- CaRu₂Al₂B (P4/mmm, tetragonal): RPA on RPBE's orbitals, for r2SCAN's lowest face surface energy by the RPA 1.33 J/m²
- MoAlB MAB phase: RPA on RPBE's orbitals, for r2SCAN's lowest face surface energy by the RPA 2.02 J/m²
- β-molybdenum monoboride: RPA on RPBE's orbitals, for r2SCAN+rVV10's lowest face surface energy by the RPA 2.94 J/m²
- ilmenite-type zinc metatitanate (R3̄, rhombohedral): RPA on RPBE's orbitals, for r2SCAN+rVV10's lowest face surface energy by the RPA 0.69 J/m²
- TlAgO₂ (R3̄m, rhombohedral): RPA on RPBE's orbitals, for r2SCAN+rVV10's lowest face surface energy by the RPA 0.61 J/m²
- calcium boride (Pm3̄m, cubic): RPA on RPBE's orbitals, for r2SCAN's lowest face surface energy by the RPA 2.22 J/m²
- Ta2VC2 (R-3m): RPA on RPBE's orbitals, for r2SCAN's lowest face surface energy by the RPA 2.42 J/m²
- potassium calcium fluorocarbonate (P6̄m2, hexagonal): RPA on RPBE's orbitals, for r2SCAN's lowest face surface energy by the RPA 0.50 J/m²
- rock-salt strontia: RPA on RPBE's orbitals, for r2SCAN+rVV10's lowest face surface energy by the RPA 0.68 J/m²
- TaMo (Cmmm): RPA on RPBE's orbitals, for r2SCAN+rVV10's lowest face surface energy by the RPA 3.01 J/m²
- cubic perovskite BaNbO₃: RPA on RPBE's orbitals, for r2SCAN+rVV10's lowest face surface energy by the RPA 1.38 J/m²
- ZrTa₂C (Cmmm, orthorhombic): RPA on RPBE's orbitals, for r2SCAN+rVV10's lowest face surface energy by the RPA 2.55 J/m²
- NbW (Cmmm): RPA on RPBE's orbitals, for r2SCAN+rVV10's lowest face surface energy by the RPA 3.17 J/m²
- Ruddlesden-Popper Sr₂ZrO₄: RPA on RPBE's orbitals, for r2SCAN+rVV10's lowest face surface energy by the RPA 0.98 J/m²
- antiperovskite Sc₃AlC: RPA on RPBE's orbitals, for r2SCAN+rVV10's lowest face surface energy by the RPA 1.68 J/m²
- Ti₂AlGe₃ (Amm2, orthorhombic): RPA on RPBE's orbitals, for r2SCAN+rVV10's lowest face surface energy by the RPA 1.39 J/m²
- LuBi₂O₄Cl (P4/mmm, tetragonal): RPA on RPBE's orbitals, for r2SCAN's lowest face surface energy by the RPA 0.49 J/m²
- Sc4Al2O (I4/mmm): RPA on RPBE's orbitals, for r2SCAN+rVV10's lowest face surface energy by the RPA 0.91 J/m²
- TiMoB₂ (Amm2, orthorhombic): RPA on RPBE's orbitals, for r2SCAN+rVV10's lowest face surface energy by the RPA 3.50 J/m²
- Heusler Ni₂NbGa (Fm3̄m, cubic): RPA on RPBE's orbitals, for r2SCAN's lowest face surface energy by the RPA 2.20 J/m²
- La₃ZrO (Pm3̄m, cubic): RPA on RPBE's orbitals, for r2SCAN+rVV10's lowest face surface energy by the RPA 1.08 J/m²
- antiperovskite La₃SnC: RPA on RPBE's orbitals, for r2SCAN+rVV10's lowest face surface energy by the RPA 0.92 J/m²
- delafossite silver aluminum oxide (R3̄m, rhombohedral): RPA on RPBE's orbitals, for r2SCAN+rVV10's lowest face surface energy by the RPA 1.01 J/m²
- perovskite Ti₃AlC: RPA on RPBE's orbitals, for r2SCAN+rVV10's lowest face surface energy by the RPA 2.18 J/m²
- L10 NbIr: RPA on RPBE's orbitals, for r2SCAN+rVV10's lowest face surface energy by the RPA 2.64 J/m²
- Ba₂Ta₅O₉ (P4/mmm, tetragonal): RPA on RPBE's orbitals, for r2SCAN's lowest face surface energy by the RPA 1.29 J/m²
- tetragonal barium dioxide (I4/mmm, tetragonal): RPA on RPBE's orbitals, for r2SCAN+rVV10's lowest face surface energy by the RPA 0.40 J/m²
- B1 zinc(II) oxide: RPA on RPBE's orbitals, for r2SCAN's lowest face surface energy by the RPA 0.84 J/m²
- Ti₂MoPd (P4/mmm, tetragonal): RPA on RPBE's orbitals, for r2SCAN+rVV10's lowest face surface energy by the RPA 2.24 J/m²
- Sc₂InS (R3̄m, rhombohedral): RPA on RPBE's orbitals, for r2SCAN+rVV10's lowest face surface energy by the RPA 0.99 J/m²
- Sc₃Te₂Se₂ (C2/m, monoclinic): RPA on RPBE's orbitals, for r2SCAN's lowest face surface energy by the RPA 0.45 J/m²
- RuPdAl2 (P4/mmm): RPA on RPBE's orbitals, for r2SCAN's lowest face surface energy by the RPA 2.19 J/m²